compound  space group  method  average electron effective mass [m0]
lithium indium oxide  I41/amd  r²SCAN+rVV10  0.31